compound	space group	functional	computed Eg (with SOC) [eV]
V2Re	#139	DFT-r2SCAN	0.00
Ca3Sb4	#43	DFT-HSE06	0.00
RuAuAl2	#123	DFT-r2SCAN	0.00
MgIrCuAl	F-43m	DFT-r2SCAN	0.00
Fe3Sn7	#229	DFT-r2SCAN	0.00
Pt3Si	Pnma	DFT-r2SCAN	0.00
WRh2Zn	#123	DFT-r2SCAN	0.00
Ca2AuZn2	#12	DFT-r2SCAN	0.00
ThPuTe6	Amm2	r²SCAN+rVV10	0.00
Ca2Ir3AgSn4	#115	DFT-r2SCAN	0.00
Cu13Ge3WS16	P-43n	DFT-r2SCAN	0.00
HfTiSi	#189	DFT-r2SCAN	0.00
UV2Al20	Fd-3m	DFT-r2SCAN	0.00
AgAu3Ga2	C2/c	DFT-r2SCAN	0.00
LaWON2	#14	DFT-HSE06	0.00
Fe6IrPt	#123	DFT-r2SCAN	0.00
SrSn2	#164	DFT-r2SCAN	0.00
IrAgZn6	#25	DFT-r2SCAN	0.00
Ba5Pd2Au5	#12	DFT-r2SCAN	0.00
TaRu2Rh	#123	DFT-r2SCAN	0.00
Ba4NpTa3O12	#229	DFT-r2SCAN	0.00
YAg2Te3	#12	DFT-HSE06	0.00
ThWB4	#65	DFT-r2SCAN	0.00
Y4GeBi2Se	#10	DFT-HSE06	0.00